* NiO (nickel monoxide) in R-3m, Bi at the Ni position, doped at 1 in 14, biaxially strained by -3% in the (0001) plane: revPBE (remark: doubtful: the moment doesn't fit the electron count, so bands are partly filled on this k-mesh) net spin moment of the cell 2.04 μB, largest spin moment on one atom 1.304 μB